Computed values

A chlorine atom occupying a carbon lattice site neighboring the fluorine interstitial in 4H-silicon carbide (P6_3mc, #186) (4H polytype, charge +1, spin 1/2, on the hexagonal site of C, about C1 symmetry, nucleus: Si with 4 C at 1.87 to 1.90 Å, 3.15 Å from the atom with the most spin) was studied in PBEsol on HSE06 geometries (remark: the isotropic part lacks core polarization), where its isotropic part of the ²⁹Si hyperfine tensor equals -28.0 MHz and its ²⁹Si anisotropic hyperfine parameter b (with A∥ = a + 2b) equals -1.14 MHz.

Substitutional carbon neighboring substitutional indium in c-silicon (charge 0, spin 1/2, about Cs symmetry, nucleus: Si with 4 Si at 2.36 Å, 3.78 Å from the atom with the most spin, mean of 2 alike, the higher in isotropic coupling's size of 2 such) was studied in PBEsol on HSE06 geometries (remark: the cell is far too small for this state; the isotropic part lacks core polarization), where its isotropic part of the ²⁹Si hyperfine tensor equals -3.63 MHz and its ²⁹Si anisotropic hyperfine parameter b (with A∥ = a + 2b) equals -2.58 MHz.